Computed values

DFT-r2SCAN predicts that the (0 1 0) facet of Ta2SnO6 (space group C2/m, no. 12) (7.7 Å thick) has an IP of 5.77 eV. SCAN+rVV10 predicts that the (11-20) facet of MgSn4Te5 (space group R-3m, no. 166) (8.8 Å thick) has an IP of 4.96 eV.